Computed values

ReZrP in P6̄2m / r²SCAN / cell volume per atom: 15.5 Å³/atom